First-principles data

Ga$_{2}$TeSe$_{2}$ (#109) by hybrid DFT (HSE06) → calculated E$_{g}$ 2.52 eV
CaSiP2 (I-42d) by DD-r2SCANH → calculated E$_{g}$ 2.17 eV
magnesium gallium nitride (MgGa$_{2}$N$_{2}$) (#194) by DD-r2SCANH with spin-orbit coupling → calculated E$_{g}$ 2.93 eV
Ni3In2Pb (P6/mmm) by DFT (r2SCAN) → calculated E$_{g}$ 0.00 eV
MgCdZnP2 (P3m1) by hybrid DFT (HSE06) → calculated E$_{g}$ 1.34 eV
cesium silver bromide (CsAgBr$_{2}$) (#63) by DFT (r2SCAN) → calculated E$_{g}$ 2.53 eV
barium antimonate (#162) by hybrid DFT (HSE06) → calculated E$_{g}$ 4.93 eV
Mg2Zn3Se5 (R3m) by hybrid DFT (HSE06) → calculated E$_{g}$ 2.64 eV
Sc3Ru2Ag3 (P4/mmm) by DFT (r2SCAN) → calculated E$_{g}$ 0.00 eV
potassium aluminum telluride (KAlTe$_{2}$) (#140) by r2SCAN+rVV10 → calculated E$_{g}$ 2.10 eV
Cs$_{4}$TeS$_{5}$ (#8) by hybrid DFT (HSE06) → calculated E$_{g}$ 2.26 eV
RaHgTeS (#36) by hybrid DFT (HSE06) → calculated E$_{g}$ 1.45 eV
BiTaOF6 (P21) by hybrid DFT (HSE06) → calculated E$_{g}$ 5.95 eV
bismuth antimonide (#166) by DFT (r2SCAN) → calculated E$_{g}$ 0.00 eV
MgIBr (#160) by hybrid DFT (HSE06) → calculated E$_{g}$ 4.22 eV
sodium lutetium tungstate (#82) by hybrid DFT (HSE06) → calculated E$_{g}$ 5.26 eV
Cu$_{2}$As$_{3}$P (#2) by hybrid DFT (HSE06) → calculated E$_{g}$ 1.19 eV
Ba2Sr2Ti3GeO12 (R-3m) by DFT (r2SCAN) → calculated E$_{g}$ 2.52 eV
zirconium(IV) sulfate (#62), treated as non-magnetic by DFT (r2SCAN) → calculated E$_{g}$ 4.28 eV
quicklime (#216) by DFT (r2SCAN) → calculated E$_{g}$ 3.76 eV; vs experimental value: CaO (NaCl type, Fm-3m): band gap = 7.0 eV (approximate value)
GaOI (Pca21) by HSE06 with spin-orbit coupling → calculated E$_{g}$ 1.54 eV
NaLaSiO$_{4}$ (#62) by DFT (r2SCAN) → calculated E$_{g}$ 4.59 eV
Na$_{4}$TiO(PO$_{4}$)$_{2}$ (#39) by hybrid DFT (HSE06) → calculated E$_{g}$ 4.62 eV
gold vanadium telluride (Au$_{3}$VTe$_{4}$) (#215) by hybrid DFT (HSE06) → calculated E$_{g}$ 1.01 eV